Calculated properties

Within LAK on r²SCAN geometries, a Ga atom (neighbours O at 1.80, 1.87 and 1.90 Å; H at 1.60 Å; nearest metal Ga at 2.83 Å; 1.6 Å from the defect) at an O vacancy holding one H (charge +1; as H on metal; the missing O was bonded to 2 Ga and 2 Zn; nearest metals Ga at 1.7 Å, Ga at 2.2 Å, Zn at 2.5 Å, Zn at 2.5 Å and Zn at 2.9 Å) in amorphous Ga-Zn-O with Ga:Zn = 2:1 (remark: such values missed their lab check; a learned potential made the glass) is found to have a ⁷¹Ga quadrupolar coupling constant C_Q of -21.1 MHz and an asymmetry η$_Q$ of the quadrupole coupling tensor of 0.78.

HI on Mo(110) with 12.5 preadsorbed CO per nm² (slab area 1.12 × 10⁻¹⁴ cm² per cell) was studied in rev-vdW-DF2, where its net atoms-in-molecules (AIM) charge of the adsorbate equals 0.07 e, its ΔWF on adsorption equals -0.11 eV and its wavenumber of the stiffest harmonic adsorbate mode equals 2228 1/cm.

Within r²SCAN+rVV10, cluster of 6 Re atoms on Cu(111) (unreacted with the surface) (remark: this method missed its lab check; a larger cell may hold a lower, longer shape) is found to have a flat-lying to heaped or upright conversion energy of 0.12 eV.

Within PBEsol on r²SCAN+rVV10 geometries, a ferroelectric Pca2_1 ZrO$_2$(111) film sandwiched between Ru(0001) electrodes under short-circuit conditions (6 cation planes thick, hcp Ru strained to fit the film, abrupt single-domain model, polarization counted from cubic fluorite, polarized from bottom to top, with one O vacancy just above cation plane 1 from the bottom (by its place in the cubic fluorite), on a site that is fourfold in the bulk, one per 46 Å², neutral cell) (remark: not checked against measurements; includes a local reversal of the film's polarization) is found to have a vacancy formation energy E$_f$ (O$_2$ reference at 0 K, no correction) of 4.51 eV.

Hf$_{0.5}$Zr$_{0.5}$O$_2$ (polar orthorhombic Pca2₁) doped with Sc on 12.5% of the cation sublattice and charge-balanced by vacancies on 3.12% of O sites ((111) film, equibiaxial strain +2%, one SQS realization (Hf$_{14}$Zr$_{14}$Sc$_4$O$_{62}$), lowest unconstrained path found for polarization switching in 32 f.u.) was studied in HSE06 on r²SCAN+rVV10 geometries (remark: not checked against measurements; the polar phase is strongly distorted), where its ferroelectric switching barrier equals 10.6 meV per formula unit.

A pair made of W substituting for Hf and Y substituting for Hf in ordered Hf$_{0.5}$Zr$_{0.5}$O$_2$ [Pc] (polar orthorhombic phase, Hf and Zr in alternate (001) planes, charge 0, spin 1/2, about C1 symmetry, nucleus: W with 7 O at 1.89 to 2.25 Å, part of the defect and with the most spin) was studied in PBEsol on HSE06 geometries, where its atomic spin population (Voronoi partitioning) equals 0.667 electrons.

Co [P6$_3$/mmc] (tensile axis ∥ [0001], all other σ$_{ij}$ = 0) was studied in DFT-r2SCAN (remark: not checked against measurements; this functional wrongly puts hcp cobalt above fcc, which may make its peak early; in PBEsol an instability sets in before the peak), where its engineering tensile strain at peak stress equals 30 %.

Within harmonic transition-state theory on RPBE//rev-vdW-DF2, the reaction Hf(N(CH3)2)2(NH3)(Cp)* → Hf(N(CH3)2)(NH3)(Cp)* + N(CH3)2* on Hf/N-terminated HfN(100) (remark: the barrier may be too low, as DFT didn't follow the whole path) is found to have a base-10 logarithm of the forward reaction rate constant in s⁻¹ at 200 °C of 6.0, a base-10 logarithm of the forward reaction rate constant in s⁻¹ at 300 °C of 7.2, a base-10 logarithm of the forward reaction rate constant in s⁻¹ at 400 °C of 8.1 and a log₁₀(k_−1/s⁻¹), reverse step, per site with θ = 1 for each reacting adsorbate, T = 300 °C of -0.4.